Simulation summary

formula & case & theory & remark & log10 of the uptake rate on Mo(110) over that on Ta2O5 (250 °C) \\
\hline
clean molybdenum (110) versus OH-terminated amorphous Ta2O5 (4.7 OH/nm²) & initial uptake of MoO2Cl2 after the inhibitor bis(dimethylamino)dimethylsilane (100 Pa; a full layer wherever it stays), gas-phase precursor at a pressure of 10 Pa & transition-state theory on optB88-vdW//r2SCAN+rVV10 (no better than guessing on published processes) & r2SCAN+rVV10 missed its lab check on sticking probabilities; first steps on ideal surfaces, not a film's selectivity; one patch of a glass that a learned potential made; the slab has a lower form; this approach missed its lab check on selectivity; uptake on Mo(110) is rough & 10.2 \\